Computed values

compound  symmetry  system  method  computed direct band gap [eV]
LaSi2TaO8  I-4m2  at 7.5 GPa  HSE03  4.660